{"formula": "the reaction CH3C(O)O* → CH2C(O)O* + H* on Co(0001)", "xc": "r2SCAN+rVV10//rev-vdW-DF2", "remark": "not checked against measurements", "ΔE_r (each adsorbed species calculated separately) [eV]": 0.24}
{"formula": "α-AlF3(01-12) with one added AlF3 unit", "case": "ligand transfer F* + Si(CH3)4 → CH3* + SiF(CH3)3, which hands CH3 to the added Al atom (originally bonded to 5 F), 1.92 nm² cell", "xc": "rev-vdW-DF2//r2SCAN+rVV10", "remark": "not checked against measurements; the product has a lower form", "reaction energy ΔE = E(separated products) − E(separated reactants) [eV]": 0.42, "desorption energy of the gaseous reaction product [eV]": 1.38}
{"formula": "dissociation of adsorbed AlFI₃ into adsorbed AlFI₂ and I on the Al/Ir-terminated IrAl(110) surface", "xc": "rev-vdW-DF2", "remark": "this method puts whole depositions too far uphill; a bond is so stretched that an adsorbate may be little more than its pieces", "ΔE_r (each adsorbed species calculated separately) [eV]": -0.49}
{"formula": "amorphous Al₂O₃ with 7.2 OH/nm²", "case": "reaction BuPO3H2 → O2P(OH)Bu* + H* (by O-H scission; BuPO3H2 = butylphosphonic acid), cell footprint 1.11 nm²", "xc": "HSE06-D3(BJ)//r2SCAN+rVV10", "remark": "not checked against measurements; one patch of a glass that a learned potential made; other bonds change too; the slab has a lower form", "energy of the adsorbed products relative to the separated reactants, with surface annealing [eV]": -2.30}
{"formula": "the reaction SiI2* → SiI* + I* on Si-terminated TaSi2(10-12)", "xc": "rev-vdW-DF2", "remark": "not checked against measurements; the surface itself rearranges", "ΔE_r (each adsorbed species calculated separately) [eV]": -0.98}
{"formula": "the reaction Ni(EtCp)* → Ni* + (EtCp)* on Ni/Si-terminated NiSi(111)", "xc": "rev-vdW-DF2", "remark": "this method puts whole depositions too far uphill", "ΔE_r (each adsorbed species calculated separately) [eV]": -0.30}
{"formula": "NH₂/NH-terminated amorphous Si₃N₄ (4.3 NH₂/nm², 4.3 NH/nm²)", "case": "reaction N-H* + HfCl4 → N-HfCl3* + HCl at a full inhibitor layer of trichloro(propyl)silane (bound by Si(nPr)Cl3 + H* → SiC3H7Cl2* + HCl; 2.6 per nm²), less one molecule per cell,, cell footprint 1.16 nm²", "xc": "ωB97M-V//r2SCAN+rVV10", "remark": "not checked against measurements; its edge-sharing tetrahedra may be unusually reactive; one patch of a glass that a learned potential made; the slab has a lower form", "net reaction energy with reactants and products at infinite separation [eV]": 0.69}
{"formula": "fluorinated silica glass (SiOF) at 7 at.% F (simulated as Si₃₆F₈O₆₈)", "case": "reaction Si-O + H2O → Si-OH + H-O of one molecule with one Si-O bond, at one 1.63 Å bond selected for low transition-state and product energies, attacked Si coordinated by 4 O, leaving O by 2 Si, Si–O–Si angle 123°", "xc": "PBE0-D3(BJ) on r2SCAN+rVV10 geometries", "remark": "the same calculation in r2SCAN+rVV10 missed its lab check on reaction energies; the glass is a bond-switching model", "reaction energy ΔE referenced to the isolated molecule and the bare glass, negative if favorable [eV]": -0.37}
{"formula": "the reaction Ti(NH2)Br4* → Ti(HBr)(NH)Br3* on N/Ti-terminated TiN(100)", "xc": "optB88-vdW//rev-vdW-DF2", "remark": "this method puts whole depositions too far uphill", "ΔE_r (each adsorbed species calculated separately) [eV]": 1.23}
{"formula": "the reaction CHCHCHCHC* → CCHCHCHC* + H* on Ru(10-15)", "xc": "optB88-vdW//rev-vdW-DF2", "remark": "not checked against measurements", "ΔE_r (each adsorbed species calculated separately) [eV]": -0.76}
{"formula": "clean Si(001)-2×1 with −3.0% in-plane biaxial strain", "case": "reaction Pb (adatom) + Si (top layer) → Pb (top layer) + Si (adatom) (an adatom's exchange into the top layer), cell cross-section 2.22 nm² parallel to the surface", "xc": "r2SCAN+rVV10", "remark": "not checked against measurements", "reaction energy (ΔE_rxn) [eV]": 0.42}
{"formula": "Mo(110) (clean surface)", "case": "reaction MoO2(acac)2 → C10H13MoO6* + H* (by C-H scission; MoO2(acac)2 = bis(acetylacetonato)dioxomolybdenum) at a full inhibitor layer of aniline (bound by aniline → C6H6N* + ½ H2; 2.6 per nm²), cell footprint 1.54 nm²", "xc": "optB88-vdW//r2SCAN+rVV10", "remark": "not checked against measurements; a product has no bond to the surface, and might desorb", "ΔE, separated reactants → adsorbed products [eV]": -1.12}